Simulation summary

We ran r²SCAN+D3(BJ) on Bi2S2Se in R-3m (-0.8% [1-100] uniaxial strain) and found that its energy relative to the unstrained cell is 0.369 meV/atom and its uniaxial stress, positive in tension is -0.550 GPa.

When Al5As3Sb2 in Imm2 (ε_biax = +3% in the (001) plane, all other strains zero) is calculated with TM, the energy relative to the unstrained cell is 19.93 meV/atom and the mean in-plane stress, positive in tension is 4.007 GPa.

We ran PBEsol on ScCsS2 in P63/mmc (-4.5% [1-100] uniaxial strain) and found that its energy relative to the unstrained cell is 12.23 meV/atom and its uniaxial stress, positive in tension is -3.410 GPa.

We ran LDA+U on Zn2SiO4 in I-42m (+0.5% uniaxial strain along [001]) and found that its energy relative to the unstrained cell is 0.032 meV/atom and its uniaxial stress, positive in tension is 0.252 GPa.

We ran r2SCAN on Cd5S3Se2 in I-4m2 (+2% [001] uniaxial strain) and found that its energy relative to the unstrained cell is 0.865 meV/atom and its uniaxial stress, positive in tension is 0.536 GPa.

We ran PET-OMat-S (machine-learned potential) on Co6NbTa in Fm-3m (+1% isotropic strain within the (110) plane) and found that its energy relative to the unstrained cell is 3.201 meV/atom and its mean in-plane stress, positive in tension is 4.103 GPa.

We ran PBEsol on Mg3ZnO4 in P-6m2 (+2% uniaxial strain along [11-20]) and found that its energy relative to the unstrained cell is 1.205 meV/atom and its uniaxial stress, positive in tension is 1.779 GPa.

We ran PET-MAD-S 1.6 (machine-learned potential) on GaSb in R-3m (+2% uniaxial strain along [0001], other dimensions held) and found that its energy relative to the unstrained cell is 3.472 meV/atom and its uniaxial stress, positive in tension is 1.890 GPa.

When LaAgMo2O8 in I-4 (+1.5% biaxial strain in the (001) plane) is calculated with r2SCAN, the energy relative to the unstrained cell is 2.614 meV/atom and the mean in-plane stress, positive in tension is 1.946 GPa.

We ran PBEsol on Al4CO4 in Cmc21 (-1% [010] uniaxial strain) and found that its energy relative to the unstrained cell is 0.461 meV/atom and its uniaxial stress, positive in tension is -1.179 GPa.

We ran PBEsol on Al4NP3 in Amm2 (-0.75% biaxial strain in the (001) plane) and found that its energy relative to the unstrained cell is 0.814 meV/atom and its mean in-plane stress, positive in tension is -1.013 GPa.

We ran PET-MAD-S 1.6+D3(BJ) (machine-learned potential) on LiRhS2 in P-3m1 (+1.5% shear strain between [0001] and [1-100]) and found that its energy relative to the unstrained cell is 0.382 meV/atom and its shear stress is 0.518 GPa.